r2SCAN+rVV10 gives W(110) on Al-ended Ti2AlN(0001) (211 MAX structure) a work of separation of 4.84 J/m^2, a W_ad (capped at 2γ_metal) of 4.84 J/m^2, a contact angle θ of 76 deg and a separation between the metal and substrate slabs of 2.17 Å.

r2SCAN+rVV10 gives a Pd (001)/Sr-terminated orthorhombic perovskite-type SrHfO₃ (101) stack (remark: this method failed a lab check: a work of adhesion's change between two substrates) a work of separation of 1.30 J/m^2, a W_ad (capped at 2γ_metal) of 1.30 J/m^2 and a contact angle θ of 112 deg.

r2SCAN+rVV10 gives IrAs₃ (110) with a Cu₂O (110) overlayer a work of separation of 1.71 J/m^2, a minimum distance across the interface d_min of 2.21 Å and an interfacial dipole shift of 0.12 eV.

r2SCAN+rVV10 gives TiS₃ (101) with an Ag₂ZnSnS₄ (103) overlayer a work of separation of 0.37 J/m^2, a minimum distance across the interface d_min of 2.49 Å and an interfacial dipole shift of 0.42 eV.

r2SCAN+rVV10 predicts that V (100) with a ScPt₃ (100) overlayer has a work of separation of 5.40 J/m^2, a minimum distance across the interface d_min of 2.45 Å and a V_CPD of 1.42 eV.

r2SCAN+rVV10 gives InPO₄ (010) with a PtSe₂ (0001) overlayer (remark: this method failed a lab check: work of separation) a work of separation of 0.30 J/m^2.

r2SCAN+rVV10 gives Ga(010) on B-ended ScB2(11−21) (aluminium diboride structure) a work of separation of 2.33 J/m^2, a W_ad (capped at 2γ_metal) of 2.33 J/m^2, a contact angle θ of 40 deg and a separation between the metal and substrate slabs of 1.81 Å.

r2SCAN+rVV10 gives BP (110) with a Rb₂PtC₂ (10-10) overlayer a work of separation of 0.41 J/m^2, a minimum distance across the interface d_min of 3.35 Å and an interfacial dipole shift of -2.75 eV.

r2SCAN+rVV10 gives SrMg₂Bi₂ (0001) with a CoAl (111) overlayer (remark: this method failed a lab check: work of separation) a work of separation of 2.53 J/m^2.

r2SCAN+rVV10 predicts that CrN (100) with a Fe₃Si (110) overlayer (remark: this method failed a lab check: work of separation) has a work of separation of 2.65 J/m^2.

r2SCAN+rVV10 predicts that Ge₄As₂Te₇ (0001) with a TiSi₂ (010) [Cmcm] overlayer (remark: this method failed a lab check: work of separation) has a work of separation of 1.40 J/m^2.

r2SCAN+rVV10 gives YOF (0001) with a SrCO₃ (100) overlayer a work of separation of 0.55 J/m^2, a minimum distance across the interface d_min of 2.36 Å and an interfacial dipole shift of -0.58 eV.

r2SCAN+rVV10 gives SiGe (110) with an YF₃ (010) overlayer a work of separation of 0.51 J/m^2, a minimum distance across the interface d_min of 1.70 Å and an interfacial dipole shift of -0.73 eV.

r2SCAN+rVV10 gives Pbcn W2C(010) on Pm-3m VRh3(111) a work of separation of 5.30 J/m^2, a minimum distance across the interface d_min of 2.05 Å and a V_CPD of -0.38 eV.

r2SCAN+rVV10 predicts that Ca₃WO₆ (001) with a Pb₂ZrTiO₆ (110) [perovskite (100)] overlayer has a work of separation of 2.91 J/m^2, a minimum distance across the interface d_min of 1.83 Å and an interfacial dipole shift of 0.94 eV.

r2SCAN+rVV10 gives Ti₅Si₃ (10-10) with an ErMg (110) overlayer a work of separation of 3.02 J/m^2, a minimum distance across the interface d_min of 2.81 Å and a V_CPD of 0.21 eV.

r2SCAN+rVV10 gives CoSi₂ (111) with a TiRe (111) overlayer a work of separation of 4.77 J/m^2, a minimum distance across the interface d_min of 2.41 Å and a V_CPD of -0.81 eV.

r2SCAN+rVV10 predicts that an Al (001)/N-terminated TaN (10−12) (tungsten carbide type) stack (remark: this method failed its lab check) has a work of separation of 2.74 J/m^2, a W_ad (capped at 2γ_metal) of 2.39 J/m^2 and a contact angle θ of 0 deg.

r2SCAN+rVV10 gives rhombohedral GeTe (11-20) with a SrO₂ (001) overlayer a work of separation of 0.35 J/m^2, a minimum distance across the interface d_min of 2.86 Å and an interfacial dipole shift of -0.40 eV.

r2SCAN+rVV10 gives SrBiO₃ (011) with a CaPtF₆ (01-12) overlayer a work of separation of 0.48 J/m^2, a minimum distance across the interface d_min of 2.63 Å and an interfacial dipole shift of 2.18 eV.

r2SCAN+rVV10 predicts that Fm-3m Cu(100) on I4/m Ti4O5(001) has a work of separation of 1.80 J/m^2, a minimum distance across the interface d_min of 2.35 Å and a V_CPD of 2.54 eV.

r2SCAN+rVV10 gives YNiBi (110) with a Si (110) overlayer a work of separation of 2.05 J/m^2, a minimum distance across the interface d_min of 2.30 Å and an interfacial dipole shift of 1.60 eV.

r2SCAN+rVV10 gives Na₃Sb (0001) with a ZrN (100) overlayer (remark: this method failed a lab check: work of separation) a work of separation of 0.56 J/m^2.

r2SCAN+rVV10 gives Cu₂CdGeTe₄ (001) with an AlInAs₂ (100) [zincblende (110)] overlayer a work of separation of 0.47 J/m^2, a minimum distance across the interface d_min of 2.33 Å and an interfacial dipole shift of -0.10 eV.

r2SCAN+rVV10 predicts that a Pd (111)/rutile-type SnO₂ (100) stack (remark: this method failed a lab check: a work of adhesion's change between two substrates) has a work of separation of 1.38 J/m^2, a W_ad (capped at 2γ_metal) of 1.38 J/m^2 and a contact angle θ of 106 deg.

r2SCAN+rVV10 gives P4/nmm NdOBr(001) on Pnnm OsSb2(010) a work of separation of 0.20 J/m^2, a minimum distance across the interface d_min of 3.50 Å and an interfacial dipole shift of -0.12 eV.

r2SCAN+rVV10 gives Fm-3m BaF2(110) on Fm-3m HfO2(110) a work of separation of 1.09 J/m^2, a minimum distance across the interface d_min of 2.12 Å and an interfacial dipole shift of -2.23 eV.

r2SCAN+rVV10 predicts that CuInTe₂ (110) with a Sb₂Te (0001) overlayer (remark: this method failed a lab check: work of separation) has a work of separation of 0.23 J/m^2.

r2SCAN+rVV10 gives tetragonal GeO₂ (100) with a Bi₂GeTe₄ (0001) overlayer a work of separation of 0.24 J/m^2, a minimum distance across the interface d_min of 3.16 Å and an interfacial dipole shift of -0.67 eV.

r2SCAN+rVV10 gives I4/mmm TiAl3(001) on Cmcm NiB(010) a work of separation of 3.34 J/m^2, a minimum distance across the interface d_min of 2.36 Å and a V_CPD of -0.72 eV.

r2SCAN+rVV10 gives ZnSnSb₂ (101) with an AgAlTe₂ (101) overlayer, lattice match 2 a work of separation of 0.71 J/m^2, a closest atomic contact across the interface of 2.56 Å and a potential step due to the interface dipole of 0.53 eV.

r2SCAN+rVV10 predicts that Mg₄Nb₂O₉ (0001) with a ZnTe (111)B overlayer has a work of separation of 1.08 J/m^2, a minimum distance across the interface d_min of 1.98 Å and an interfacial dipole shift of 2.01 eV.